## La3Pt2Ge4 in C2/m, Lu substituting for La (site 2 of 2), 16.7% Lu
optB88-vdW results
average DOS within approximately ±0.4 eV of the Fermi level: 0.503 states/eV per atom

## Co2Pd3Ni2 in R3m, #160
LDA results
average DOS within approximately ±0.4 eV of the Fermi level: 1.315 states/eV per atom
spin polarization ratio near the Fermi energy: -59.88 %
maximum site-projected spin moment: 1.861 μB

## Hf3ZrC2N2 in R3m, neutral Hf vacancy (site 3 of 3), 32-atom cell
BLYP results
average DOS within approximately ±0.4 eV of the Fermi level: 0.176 states/eV per atom

## Au5AgSi in P4/mmm, #123, neutral Ag_i, 28 atoms/cell
AM05 results
average DOS within approximately ±0.4 eV of the Fermi level: 0.296 states/eV per atom

## La2Cu4Ge3As in P4mm
r2SCAN+SOC results
average DOS within approximately ±0.4 eV of the Fermi level: 0.212 states/eV per atom

## FeB-type TiSi in Pnma, Mg substituting for Si, 12.5% Mg
HSE06 results
average DOS within approximately ±0.4 eV of the Fermi level: 0.404 states/eV per atom

## SrLaIr4Ge4 in P4/mmm, #123, As_Ge (site 1 of 2), site fraction 1/16
HSE06 results
average DOS within approximately ±0.4 eV of the Fermi level: 0.291 states/eV per atom

## TiHf2NbO8 in P1, neutral Hf interstitial, 36-atom cell
OFR2 results
average DOS within approximately ±0.4 eV of the Fermi level: 0.255 states/eV per atom
spin polarization ratio near the Fermi energy: 24.70 %
net spin magnetization integrated over the cell: 1.74 μB
maximum site-projected spin moment: 0.560 μB

## Ru2BiO6 in P-31m, neutral Bi interstitial, 27-atom cell
PBEsol results
average DOS within approximately ±0.4 eV of the Fermi level: 0.683 states/eV per atom

## Ti5Se4 in I4/m, #87, B_Se, site fraction 1/12
r2SCAN results
average DOS within approximately ±0.4 eV of the Fermi level: 0.803 states/eV per atom

## W2Ru3Ir3 in P-6m2, Hf substituting for W (site 1 of 2), 1 in 6
HSE06 results
average DOS within approximately ±0.4 eV of the Fermi level: 0.396 states/eV per atom

## rock-salt scandium monosulfide in Fm-3m, #225, Ga_Sc, site fraction 1/16
r2SCAN results
average DOS within approximately ±0.4 eV of the Fermi level: 0.481 states/eV per atom